Calculations on an O atom (bonded to 1 In, 1 Ga and 1 Zn; 2.47 Å from the defect) at interstitial H (charge +1; as a hydroxyl; nearest metals Ga at 2.3 Å, Zn at 2.6 Å, In at 2.6 Å, Zn at 3.1 Å and Zn at 3.4 Å) in InGaZnO<sub>4</sub> in a low-density amorphous state at 5.24 g/cm³ with r2SCAN meta-GGA (remark: not checked against measurements; a learned potential made the glass; without the cell's charged background, about 0.2 eV higher per unit of positive charge; with the core hole its sign may differ) yield an initial-state O 1s core-level shift (CLS) from the mean O binding energy in the defect-free film of -0.06 eV and a ΔE<sub>B</sub>(O 1s, initial state) with respect to the same site in the defect-free cell of 0.29 eV.